First-principles data

Q: What does MVS give for Pb7Bi2 in P-31m (-2.4% biaxial strain in the (0001) plane)?
A: The theoretical band gap is 0.0 eV.

Q: What does HSEsol give for W4CuAgGa2 in Pm ((001) plane strained biaxially by +3%)?
A: The theoretical band gap is 0.0 eV.